Simulation summary

compound	case	theory	remark	result
Lu-doped, O-deficient tetragonal HfO2 (P42/nmc) with Lu on 6.25% of cation sites and compensating vacancies on 1.56% of O sites	in-plane cell vectors of the polar phase's (111) plane scaled by -2% biaxial strain, own orientation of lowest energy, one special quasi-random Hf30Lu2O63 cell	r2SCAN+rVV10	the tetragonal cell is distorted, and is tetragonal only on average	effective coordination number of Lu 7.4; mean bond length of Lu 2.276 Å; effective coordination number of Hf 6.5; mean bond length of Hf 2.125 Å; effective coordination number of O 3.3; mean bond length of O 2.135 Å
Lu:Hf0.5Zr0.5O2 in the antipolar Pbca phase, 6.25 cation% Lu, with compensating V_O on 1.56% of O sites	in-plane cell vectors of the polar phase's (001) plane scaled by -2% biaxial strain, own orientation of lowest energy, one special quasi-random Hf15Zr15Lu2O63 cell	r2SCAN+rVV10	-	effective coordination number of Lu 6.4; mean bond length of Lu 2.217 Å; effective coordination number of Hf 6.8; mean bond length of Hf 2.132 Å; effective coordination number of Zr 6.7; mean bond length of Zr 2.145 Å